{"compound": "ScZrInAl", "space_group": "P4mm", "method": "r²SCAN", "5p orbital population per In atom (occupied states)": 2.3, "indium 5p band centre (filled states only, Fermi level at zero) [eV]": -2.74, "3p orbital population per Al atom (occupied states)": 2.3, "aluminum 3p band centre (filled states only, Fermi level at zero) [eV]": -2.52}
{"compound": "La3Ga2Si", "space_group": "Pnma", "method": "r²SCAN", "5d orbital population per La atom (occupied states)": 2.1, "lanthanum 5d band centre (filled states only, Fermi level at zero) [eV]": -1.54, "4f orbital population per La atom (occupied states)": 0.1, "lanthanum 4f band centre (filled states only, Fermi level at zero) [eV]": -1.24, "4s orbital population per Ga atom (occupied states)": 1.2, "gallium 4s band centre (filled states only, Fermi level at zero) [eV]": -5.86}
{"compound": "Y3Ru2Pt", "space_group": "P4/mmm", "method": "r²SCAN", "4d orbital population per Y atom (occupied states)": 2.0, "yttrium 4d band centre (filled states only, Fermi level at zero) [eV]": -2.09, "4d orbital population per Ru atom (occupied states)": 7.5, "ruthenium 4d band centre (filled states only, Fermi level at zero) [eV]": -1.49, "5d orbital population per Pt atom (occupied states)": 9.0, "platinum 5d band centre (filled states only, Fermi level at zero) [eV]": -3.32}
{"compound": "Y4Se2S", "space_group": "R-3m", "method": "r²SCAN+rVV10", "4d orbital population per Y atom (occupied states)": 2.1, "yttrium 4d band centre (filled states only, Fermi level at zero) [eV]": -3.00, "4p orbital population per Se atom (occupied states)": 4.6, "selenium 4p band centre (filled states only, Fermi level at zero) [eV]": -4.91, "3p orbital population per S atom (occupied states)": 4.6, "sulfur 3p band centre (filled states only, Fermi level at zero) [eV]": -5.73}
{"compound": "CuZnSb", "space_group": "F-43m", "method": "r²SCAN", "3d orbital population per Cu atom (occupied states)": 9.8, "copper 3d band centre (filled states only, Fermi level at zero) [eV]": -3.85, "3d orbital population per Zn atom (occupied states)": 10, "zinc 3d band centre (filled states only, Fermi level at zero) [eV]": -7.78, "5s orbital population per Sb atom (occupied states)": 1.8, "antimony 5s band centre (filled states only, Fermi level at zero) [eV]": -9.87}
{"compound": "Hf3Zr", "space_group": "P6_3/mmc", "method": "r²SCAN", "5d orbital population per Hf atom (occupied states)": 3.0, "hafnium 5d band centre (filled states only, Fermi level at zero) [eV]": -1.73, "4d orbital population per Zr atom (occupied states)": 3.1, "zirconium 4d band centre (filled states only, Fermi level at zero) [eV]": -1.72}
{"compound": "Ni2ZrIn", "space_group": "Pmma", "method": "r²SCAN", "5p orbital population per In atom (occupied states)": 2.4, "indium 5p band centre (filled states only, Fermi level at zero) [eV]": -3.21}
{"compound": "La2Rh4PtGe3", "space_group": "P-4m2", "method": "r²SCAN", "5d orbital population per La atom (occupied states)": 2.0, "lanthanum 5d band centre (filled states only, Fermi level at zero) [eV]": -2.79, "4f orbital population per La atom (occupied states)": 0.2, "lanthanum 4f band centre (filled states only, Fermi level at zero) [eV]": -1.98, "4d orbital population per Rh atom (occupied states)": 8.4, "rhodium 4d band centre (filled states only, Fermi level at zero) [eV]": -2.71}
{"compound": "PdSb3", "space_group": "Im-3", "method": "r²SCAN+rVV10", "4d orbital population per Pd atom (occupied states)": 9.2, "palladium 4d band centre (filled states only, Fermi level at zero) [eV]": -4.17, "5s orbital population per Sb atom (occupied states)": 1.7, "antimony 5s band centre (filled states only, Fermi level at zero) [eV]": -9.65, "5p orbital population per Sb atom (occupied states)": 3.2, "antimony 5p band centre (filled states only, Fermi level at zero) [eV]": -3.56}
{"compound": "Mn2Fe(PO4)3", "space_group": "C2/c", "method": "r²SCAN+U", "3d orbital population per Mn atom (occupied states)": 4.9, "occupied Mn 3d band center relative to the valence band maximum [eV]": -3.83, "3d orbital population per Fe atom (occupied states)": 5.6, "occupied Fe 3d band center relative to the valence band maximum [eV]": -7.31, "3p orbital population per P atom (occupied states)": 1.0, "occupied P 3p band center relative to the valence band maximum [eV]": -6.01}
{"compound": "AgAuC4S4O12F12", "space_group": "C2/c", "method": "r²SCAN+rVV10", "3p orbital population per S atom (occupied states)": 1.4, "occupied S 3p band center relative to the valence band maximum [eV]": -7.18, "2p orbital population per O atom (occupied states)": 4.8, "occupied O 2p band center relative to the valence band maximum [eV]": -4.28, "2p orbital population per F atom (occupied states)": 5.1, "occupied F 2p band center relative to the valence band maximum [eV]": -6.33}
{"compound": "Rb5Zr4F21", "space_group": "P2_1", "method": "r²SCAN", "4p orbital population per Rb atom (occupied states)": 6.0, "occupied Rb 4p band center relative to the valence band maximum [eV]": -6.55, "4d orbital population per Zr atom (occupied states)": 1.5, "occupied Zr 4d band center relative to the valence band maximum [eV]": -2.73, "2p orbital population per F atom (occupied states)": 5.6, "occupied F 2p band center relative to the valence band maximum [eV]": -1.59}
{"compound": "Y6RuCu5", "space_group": "Cmmm", "method": "r²SCAN", "4d orbital population per Y atom (occupied states)": 2.2, "yttrium 4d band centre (filled states only, Fermi level at zero) [eV]": -1.99, "4d orbital population per Ru atom (occupied states)": 7.5, "ruthenium 4d band centre (filled states only, Fermi level at zero) [eV]": -1.74, "3d orbital population per Cu atom (occupied states)": 9.7, "copper 3d band centre (filled states only, Fermi level at zero) [eV]": -3.15}
{"compound": "Ta2RhSe6", "space_group": "C2/m", "method": "r²SCAN+rVV10", "4d orbital population per Rh atom (occupied states)": 8.0, "rhodium 4d band centre (filled states only, Fermi level at zero) [eV]": -3.86, "5d orbital population per Ta atom (occupied states)": 3.7, "4p orbital population per Se atom (occupied states)": 4.3, "selenium 4p band centre (filled states only, Fermi level at zero) [eV]": -3.97}
{"compound": "C11H10N2O6", "space_group": "P-1", "method": "r²SCAN+rVV10", "2p orbital population per C atom (occupied states)": 2.6, "occupied C 2p band center relative to the valence band maximum [eV]": -5.27, "1s orbital population per H atom (occupied states)": 0.7, "occupied H 1s band center relative to the valence band maximum [eV]": -5.40, "2p orbital population per O atom (occupied states)": 4.4, "occupied O 2p band center relative to the valence band maximum [eV]": -3.62}
{"compound": "Cs2Bi8Se13", "space_group": "P2_1/m", "method": "r²SCAN+rVV10", "5p orbital population per Cs atom (occupied states)": 6.0, "occupied Cs 5p band center relative to the valence band maximum [eV]": -8.35, "6s orbital population per Bi atom (occupied states)": 2.0, "occupied Bi 6s band center relative to the valence band maximum [eV]": -10.55, "6p orbital population per Bi atom (occupied states)": 2.3, "4p orbital population per Se atom (occupied states)": 4.6}